Zn5Al2 (I4/mmm) (at 2.5 GPa) was studied in DFT (LDA), where its density of states within about 0.2 eV of the Fermi level equals 0.263 states/eV per atom. C38H22 (P21/c) (at 1 GPa) was studied in DFT (r2SCAN), where its theoretical smallest direct gap equals 1.446 eV. Within DFT-PBEsol, Y2S3 (Fddd) (-1% biaxial strain in the (001) plane) is found to have a hole mass (harmonic mean over directions) of 0.688 m_e, an energy relative to the unstrained cell of 1.915 meV/atom and a mean in-plane stress, positive in tension of -1.072 GPa. Within optPBE-vdW, TiCo2P2 (I4/mmm) (on the lattice of ZrCo2P2) is found to have a density of states within about 0.2 eV of the Fermi level of 0.647 states/eV per atom, a spin polarisation near the Fermi level of 10.84 %, a largest spin moment on one atom of 0.502 μB, a magnetocrystalline anisotropy (positive for an easy axis) of 0.018 meV/atom, a magnetocrystalline anisotropy per volume (positive for an easy axis) of 0.224 MJ/m³ and an orbital moment of the most magnetic element of 0.019 μB. Te3As4 (R-3m) (+2.4% biaxial strain in the (0001) plane, other dimensions held) was studied in SCAN+rVV10, where its density of states within about 0.2 eV of the Fermi level equals 0.085 states/eV per atom, its energy relative to the unstrained cell equals 12.04 meV/atom and its mean in-plane stress, positive in tension equals 3.152 GPa. Within hybrid DFT (HSE06), MoPt4 (R-3m) is found to have a volume of 15.1 Å³ per atom. Sr2GaTaO6 (I4/m) was studied in HSE06@PBE, where its theoretical band gap equals 6.02 eV. Within OFR2, Hf2VSi2 (P4/mbm) is found to have a volume of 16.1 Å³ per atom. NbCr3C4 (Fmm2) was studied in DFT-PBEsol, where its energy of formation equals -0.07 eV per atom. Hf2TiO5 (Cmc21) (at 4 GPa) was studied in DFT (r2SCAN), where its longest distance from Hf to its first shell of neighbours equals 2.216 Å and its change in volume equals -2.451 %. TiAuAg (I4mm) (on the lattice of ScAuAg) was studied in DFT-PBEsol, where its density of states within about 0.2 eV of the Fermi level equals 0.640 states/eV per atom, its mean Fermi velocity equals 2.252 10⁵ m/s, its spin polarisation near the Fermi level equals 39.76 %, its elastic constant C11 equals 102.1 GPa, its elastic constant C12 equals 111.4 GPa and its elastic constant C13 equals 65.57 GPa. MnNF (Pmn21) was studied in PBEsol+U, where its theoretical band gap equals 0.58 eV. RbK4CuAs2 (R-3m) was studied in DFT (r2SCAN), where its elastic constant C33 equals 49.04 GPa, its elastic constant C44 equals 2.37 GPa, its Poisson's ratio (Hill average) equals 0.341, its longitudinal speed of sound in a polycrystal equals 3.168 km/s, its transverse speed of sound in a polycrystal equals 1.557 km/s and its elastic Debye temperature equals 165.0 K. RuNiPtGa (F-43m) was studied in SOGGA, where its energy of formation equals -0.08 eV per atom. LaBiIn2O6 (P-6m2) was studied in SevenNet-l3i5 (machine-learned potential), where its shear modulus (Hill average) equals 46.23 GPa, its Young's modulus (Hill average) equals 123.5 GPa, its elastic constant C11 equals 190.0 GPa, its elastic constant C12 equals 106.1 GPa, its elastic constant C13 equals 96.81 GPa and its elastic constant C33 equals 159.4 GPa. Within WC, Tl2BaCd2Se4 (C2/m) (remark: doubtful: it includes the strain energy of another functional's geometry) is found to have an energy of formation of -0.75 eV per atom.